First-principles data

Q: What does PBEsol on HSE06 geometries give for the (H_i–Be_Al) defect complex in 2H-AlN (charge -1, spin 1/2, about Cs symmetry, nucleus: H with 3 Al at 1.94 to 2.05 Å and 3 N at 2.01 to 2.14 Å, part of the defect and with the most spin) (remark: this charge is never the stable one)?
A: The isotropic ¹H HFCC a_iso is 958 MHz, the ¹H anisotropic hyperfine constant b (A∥ = a + 2b) is 1.40 MHz and the spin-up minus spin-down electron count in the atom's Voronoi cell is 0.475 electrons.

Task: estimate the DD-PBE0 on HSE06 geometries result for Al on Mg's site next to interstitial H in MgO [Fm-3m] (charge +1, spin 1/2, about Cs symmetry, nucleus: H with 4 Mg at 1.84 to 1.91 Å and 4 O at 1.91 to 1.98 Å, part of the defect and with the most spin) (remark: this charge is never the stable one).
Answer: isotropic ¹H HFCC a_iso 1234 MHz, ¹H anisotropic hyperfine constant b (A∥ = a + 2b) 1.75 MHz and spin-up minus spin-down electron count in the atom's Voronoi cell 0.521 electrons

Q: What does PBEsol on HSE06 geometries give for the (H_i–Ta_Hf) defect complex in ferroelectric orthorhombic HfO2 (charge -3, spin 1/2, about C1 symmetry, nucleus: H with 1 Ta at 1.79 Å and 2 Hf at 2.04 to 2.22 Å, part of the defect, 1.79 Å from the atom with the most spin) (remark: the electron may be partly the host's own)?
A: The isotropic ¹H HFCC a_iso is -18.7 MHz, the ¹H anisotropic hyperfine constant b (A∥ = a + 2b) is -6.43 MHz and the spin-up minus spin-down electron count in the atom's Voronoi cell is 0.069 electrons.

Task: estimate the HSE06 result for Ge on Y's site next to interstitial H in cubic Y2O3 [Ia-3] (charge -1, spin 1/2, on the Y site with 6 O at a mean 2.28 Å, about C1 symmetry, nucleus: H with 1 O at 0.99 Å and 2 Y at 2.65 to 2.75 Å, part of the defect, 2.24 Å from the atom with the most spin) (remark: this charge is never the stable one).
Answer: isotropic ¹H HFCC a_iso -4.15 MHz, ¹H anisotropic hyperfine constant b (A∥ = a + 2b) 16.8 MHz, spin-up minus spin-down electron count in the atom's Voronoi cell 0.144 electrons and Np↑ − Np↓ in the atom's PAW sphere 0.009 electrons

Task: estimate the DD-PBE0 on HSE06 geometries result for the (H_i–Li_Ga) defect complex in beta-Ga2O3 (charge 0, spin 1/2, on the Ga site with 4 O at a mean 1.84 Å, about C1 symmetry, nucleus: H with 1 O at 0.97 Å, part of the defect, 3.36 Å from the atom with the most spin).
Answer: isotropic ¹H HFCC a_iso -0.28 MHz, ¹H anisotropic hyperfine constant b (A∥ = a + 2b) 1.72 MHz and spin-up minus spin-down electron count in the atom's Voronoi cell 0.000 electrons

Task: estimate the DD-PBE0 on HSE06 geometries result for the (H_i–V_B) defect complex in c-BN (charge +1, spin 3/2, about C3v symmetry, nucleus: H with 1 N at 1.03 Å, part of the defect, 2.04 Å from the atom with the most spin) (remark: a state with opposed spins is lower; not HSE06's ground state).
Answer: isotropic ¹H HFCC a_iso -2.40 MHz, ¹H anisotropic hyperfine constant b (A∥ = a + 2b) 4.59 MHz and spin-up minus spin-down electron count in the atom's Voronoi cell 0.081 electrons

Q: What does HSE06 give for a vacancy of O next to interstitial H in ZrSiO4 [I41/amd] (charge -2, spin 1/2, about C1 symmetry, nucleus: H with 2 Zr at 1.87 to 2.02 Å, 1 Si at 2.01 Å and 1 O at 2.12 Å, part of the defect, 1.87 Å from the atom with the most spin)?
A: The isotropic ¹H HFCC a_iso is -12.9 MHz, the ¹H anisotropic hyperfine constant b (A∥ = a + 2b) is -6.08 MHz, the spin-up minus spin-down electron count in the atom's Voronoi cell is 0.113 electrons, the atomic s spin population ρs (PAW sphere) is -0.003 electrons and the Np↑ − Np↓ in the atom's PAW sphere is 0.002 electrons.